First-principles data

InGaZnO<sub>4</sub> (amorphous, quench rate = 270 K/ps), O atom (bonded to 2 Ga and 2 Zn; 3.21 Å from the defect) at an O vacancy holding one H (charge +1; as H on metal; the missing O was bonded to 2 In and 2 Zn; nearest metals Zn at 1.8 Å, Zn at 1.8 Å, In at 2.6 Å, In at 2.7 Å and Ga at 2.8 Å) by LAK on r²SCAN geometries (remark: such values missed their lab check; a learned potential made the glass) -> ¹⁷O NMR quadrupolar coupling parameter C_Q -2.19 MHz